{"formula": "amorphous SiO₂ terminated with 2.1 OSiMe3 and 2.1 OH per nm²", "case": "O atom (in C2HF3O2; bonded to C, and to Si of the surface) of reacted CF3COOH (turned into C3H4F3O2 (with CH3 from the slab, on Si)), areal coverage of 0.69 per square nanometer", "xc": "r²SCAN on r²SCAN+rVV10 geometries", "remark": "one small patch, and a learned potential made the glass; the surface is metastable, as it has a lower form; other products may be lower", "ground-state q_Bader(O) [e]": -1.39, "Bader charge on core-ionised O, counting the hole's positive charge [e]": -0.79, "adsorbate's uptake of Bader electrons in response to core ionisation (overstates the charge transfer)": 0.32}